DFT results

| formula | system | method | remark | result |
|---|---|---|---|---|
| Cl-covered monoclinic HfO₂(-111) with 2.3 terminal (on-top) and 6.9 bridging Cl per nm² | recoil ejection of O from the surface, velocity given to the O atom at 25° from the outward normal, random unshadowed azimuth, O-Hf bonds to the surface: 3, 2.20 Å beneath the highest atom, 1.31 nm² cell, T = 0 K | r2SCAN molecular dynamics | not checked against measurements; it passes close to another atom | recoil ejection threshold 11.3 eV; recoil threshold energy normalised by the frozen-atom removal energy 1.23 |
| GeH₄ adsorbed on the hydroxylated (110) surface of rutile SnO₂ carrying 4.7 terminal and 4.7 bridging OH per nm² | adsorbed as the whole molecule, 0.78 per square nanometre | r2SCAN+rVV10 | - | closest-contact distance between adsorbate Ge and surface O atoms not bonded to each other 3.19 Å; largest change in Ge-H bond length on adsorption 0.005 Å |
| the gas-phase protolysis MoOCl2I2 + HI → MoOClI3 + HCl | - | transition-state theory with Eckart tunneling on r2SCAN-D4//ωB97X-D3(BJ) | the same calculation in ωB97M-V missed its lab check on rates | log10(k∞/cm³ molecule⁻¹ s⁻¹) at 100 °C -19.1; log10(k∞/cm³ molecule⁻¹ s⁻¹) at 200 °C -18.1; log10(k∞/cm³ molecule⁻¹ s⁻¹) at 300 °C -17.3; log10(k∞/cm³ molecule⁻¹ s⁻¹) at 400 °C -16.8 |
| bare, unpassivated (0001) surface of the α polymorph of Al₂O₃ | surface O atom (bonded to 3 Al, and to Si of the adsorbate; level with the adsorbate-free surface's top heavy atom) beside intact adsorbed SiH2, adsorbed at an areal density of 0.73/nm² | r2SCAN ΔSCF on r2SCAN+rVV10 geometries | its lab check passed, but had no case like this; at best metastable, as a reacted form is lower | binding energy Eb of the oxygen 1s level with respect to the vacuum level of the surface without adsorbates (calibrated to one measured line) 536.42 eV; O 1s CLS relative to the substrate component 1.08 eV; initial-state term of ΔEB(O 1s) relative to the substrate line 1.08 eV; O 1s XPS shift due to final-state effects, measured from the substrate's own peak 0.00 eV |
| the reaction Al(hfac)Cl2* → Al(hfac)Cl* + Cl* on Al/Cu-terminated θ-CuAl2(101) | hfac: hexafluoroacetylacetonate | harmonic transition-state theory on optB88-vdW//rev-vdW-DF2 | the same calculation in rev-vdW-DF2 missed its lab check on barriers; an earlier saddle may be higher | log10 of the reverse rate coefficient in s⁻¹ per surface site at 300 °C, for unit coverages of the reacting species 5.9; log10 of the reactive sticking probability at 300 °C 0.0 |
| the reaction Ni(Me-amd)2* → Ni(CH3NC(CH3)NCH2)(Me-amd)* + H* on Al/Ni-terminated NiAl(110) precovered with 5.5 C2H5 per nm² | 1.64 nm² cell, Me-amd: N,N'-dimethylacetamidinate | optB88-vdW//rev-vdW-DF2 | the same calculation in rev-vdW-DF2 missed its lab check on clean surfaces' barriers; the barrier may be far too high, as the path may not begin at the reactant's lowest pose; counts from the reactant's rearranged layer; the top may be too high, as its layer is in a higher form than the reactant's; the search may have missed a lower arrangement of the layer; getting through the layer probably has a higher barrier; it binds differently on the clean surface | ΔEa,app (covered − clean), with gas-phase reference states 3.15 eV |
| interstitial O near the interface of amorphous HfO2 on amorphous InGaZnO4 | 6.9 Å into the amorphous InGaZnO4 from interface 2, bonded to 1 In + 1 O + 1 Zn at charge 0, bonded to 1 Ga + 3 Zn at charge -2 | hybrid DFT (HSE06) | one site in one model | net spin moment of the cell at charge -1 1 μ_B; nearest-neighbor distance of the O atom, to Zn, charge state -1 1.875 Å; Q(O) from IAO analysis, charge state -1 -1.00 e; Hirshfeld spin population of the most spin-polarized atom, O, charge state -1 0.67 μ_B |
| polar orthorhombic (Pca21) Hf0.75Zr0.25O2 with Ca on 3.12% of the cation sites and compensating vacancies on 1.56% of the O sites | stress-free, one quasi-random Hf23Zr8CaO63 cell, uniform polarization reversal with the polar and spacer layers swapping roles | HSE06 on r2SCAN+rVV10 geometries | another path to the same state is lower | calculated band gap (at the transition state) 5.22 eV |